DFT results

Crystal & Symmetry & Functional & Density [g/cm3] & Energy relative to competing phases [meV/atom] & Cohesive energy E_c [eV/atom] & experimental value \\
\hline
Ag₂HgS₂ & P2₁/c, monoclinic & r²SCAN & 6.67 & 30 & 2.56 & density 7.846 g/cm³ (imiterite, calculated from cell, X-ray) \\